DFT results

Compound	Symmetry	Method	Magnetic moment [μ_B/atom]
lanthanum manganese tin oxide La2Mn2SnO9	No. 12	PBE+U	0.43
CoAl2	P-3m1	DFT-PBEsol	0.13